Calculated properties

- AlN, C–H defect pair (C_N–Hᵢ), charge -1, spin 1/2, about Cs symmetry, nucleus: Al with 1 H at 1.80 Å, 3 N at 1.92 Å and 1 C at 1.96 Å, 1.8 Å from the atom with the most spin: PBEsol on HSE06 geometries (remark: this charge is never the stable one) quadrupole coupling constant C_Q(²⁷Al) -3.04 MHz, site spin magnetisation (Voronoi-cell integration) 0.023 electrons
- alpha-Al₂O₃ (No. 167), Al monovacancy (V_Al), charge +2, spin 3/2, about C1 symmetry, nucleus: Al with 6 O at 1.82 to 1.99 Å, 1.94 Å from the atom with the most spin: PBEsol on HSE06 geometries (remark: a lower, rearranged state exists; the state is in doubt) quadrupole coupling constant C_Q(²⁷Al) 3.33 MHz, site spin magnetisation (Voronoi-cell integration) -0.003 electrons